First-principles data

Ti$_{5}$Ga$_{11}$ in No. 99, Ti-site Nb (site 5 of 5), 20% Nb by r²SCAN → lattice constant a 3.858 Å, lattice constant c 16.60 Å, mean distance from the doped site to its 12 nearest neighbours 2.845 Å, change in volume per atom 0.324 %
AgSbTe in No. 12 by GGA-PBEsol → lattice constant a 7.528 Å, lattice constant b 4.532 Å, lattice constant c 9.391 Å, density 7.406 g/cm³, mean distance to the nearest neighbour 2.799 Å, mean distance from Ag to its 7 nearest neighbours 2.879 Å
AlAs in No. 136 by r²SCAN → lattice constant a 6.893 Å, lattice constant c 4.032 Å
NbNiTe$_{5}$ in No. 11 by r2SCAN+rVV10 → lattice constant a 3.689 Å, lattice constant b 15.10 Å, lattice constant c 6.934 Å
Sr$_{2}$AgCu$_{3}$P$_{4}$ in No. 21, Cu-site Au (5-fold site), 1 in 9 by r²SCAN → lattice constant a 5.994 Å, lattice constant b 6.020 Å, lattice constant c 9.949 Å, mean distance from the doped site to its 5 nearest neighbours 2.557 Å, change in volume per atom 1.773 %
bcc Fe, substitutional Pd, 1 in 32 by r²SCAN → lattice constant a 2.877 Å, mean distance from the doped site to its 8 nearest neighbours 2.543 Å, change in volume per atom 1.016 %
β-InSe, Se-site W, 1 in 16 by r2SCAN+rVV10 → lattice constant a 4.023 Å, lattice constant c 16.23 Å, mean distance from the doped site to its 3 nearest neighbours 2.684 Å, change in volume per atom -4.277 %
WAl$_{5}$ in No. 182 by r²SCAN → lattice constant a 4.870 Å, lattice constant c 8.826 Å